Calculated properties

compound & space group & system & theory & remark & maximum zone-center phonon frequency (no LO-TO splitting) [1/cm] \\
\hline
ordered Mg0.5Zn0.5O & R3m, no. 160 & under biaxial strain of -0.75% in the (10-10) plane & GGA-PBEsol & without LO-TO splitting & 548 \\
mercuric sulfate & F-43m, no. 216 & - & MACE-MPA-0 (machine-learned potential) & without LO-TO splitting & 1044 \\
ordered In0.5Al0.5N & R-3m, no. 166 & - & GGA-PBEsol & without LO-TO splitting & 608 \\
α-NaFeO2-type potassium bismuth sulfide & - & - & revPBE & without LO-TO splitting & 240 \\
AgLaO2 & R-3m, no. 166 & uniaxial strain ε = +1% along [0001] & GGA-PBEsol & without LO-TO splitting & 571 \\
GeSi3O8 & Immm & - & MACE-MPA-0 (machine-learned potential) & without LO-TO splitting & 896 \\
HfBi2NiO6 & R3, no. 146 & - & MACE-MPA-0 (machine-learned potential) & without LO-TO splitting & 659 \\
TaMnSi & P-62m & - & PET-OMat-S (machine-learned potential) & without LO-TO splitting & 443 \\
PdTe2 & P-3m1 & at 6 GPa & GGA-PBEsol & without LO-TO splitting & 203 \\
P-gold(I) bromide & - & - & vdW-DF-cx & without LO-TO splitting & 241 \\
ordered HgSe0.5Te0.5 & R3m, no. 160 & under 6 GPa & PBE+D3 & without LO-TO splitting & 192 \\
Rb3BrI2 & P4/mmm, no. 123 & - & GGA-PBEsol & without LO-TO splitting & 99 \\
CoMnSb6 & C2/m, no. 12 & - & PET-OMat-S (machine-learned potential) & without LO-TO splitting & 259 \\
ordered Ta0.5Nb0.5P & Imm2, no. 44 & - & GGA-PBE & without LO-TO splitting & 392 \\
TiHfPb2O6 & P4/mmm, no. 123 & under 5 GPa & SevenNet-0 (machine-learned potential) & without LO-TO splitting & 752 \\
ordered KBr0.5I0.5 & P4/mmm, no. 123 & - & PET-OMAD-S (machine-learned potential) & without LO-TO splitting & 128 \\